First-principles data

crystal, symmetry, theory, static dielectric constant used in the polaron calculation, mean LO-phonon energy ELO [meV]
2H-tungsten disulfide, P63/mmc, r2SCAN+rVV10, 10.7, 47